DFT results

compound, symmetry, case, theory, remark, phonon-limited resistivity at 300 K [μΩ cm], experiment
ordered Zr₀.₅Ti₀.₅N, No. 51, -, r2SCAN, -, 30.9, -
AlCu₂Mo, No. 123, -, r2SCAN, -, 20.6, -
Hf₂Mo₃Ta, No. 99, -, PBEsol, -, 21.7, -
MgSc2CSb, P4/mmm, -, r2SCAN, -, 36.8, -
BaCaCuGe, No. 160, -, r2SCAN, -, 68.4, -
RuV₃, No. 223, -, PBEsol, -, 28.3, -
CaNb2Ir2, I4/mmm, -, PBEsol, -, 19.7, -
MoAl, Fd-3m, -, r2SCAN, -, 19.3, -
Ta2ZrC3, Immm, -, r2SCAN, -, 19.6, -
Al₃Cu₃Ir₂, No. 189, -, PBEsol, -, 13.0, -
RuPt7, Fm-3m, -, PBEsol, -, 18.6, -
ScRh2Pt, P4/mmm, -, PBEsol, -, 11.7, -
AuBaZn₂, No. 166, -, r2SCAN, doubtful, 93.4, -
hcp Hf, P63/mmc, -0.5% biaxial strain in the (10-10) plane, r2SCAN, -, 27.0, "unstrained Hf (hcp, P63/mmc): resistivity = 35.1 μΩ cm (293 K)"
Ga₃SrZn₂, No. 191, -, PBEsol, -, 13.4, -
ZrAu3, P63/mmc, -, PBEsol, -, 44.9, -
Al₂SiTi, No. 139, -, r2SCAN, -, 28.9, -
Ge₂Si₂TaV, No. 12, -, PBEsol, -, 12.0, -
V3WSi2C2, P3m1, on the lattice of V3WAl2C2, PBEsol, -, 48.4, -
Al₂PdPt₃Zr₂, No. 156, -, r2SCAN, -, 31.0, -
MoNi₂Ru, No. 123, -, PBEsol, -, 22.0, -
SrLaAg2As2, P-3m1, -, PBEsol, -, 61.2, -
CuInMgSn, No. 156, -, r2SCAN, -, 14.6, -
HfMg, No. 129, -, r2SCAN, -, 16.5, -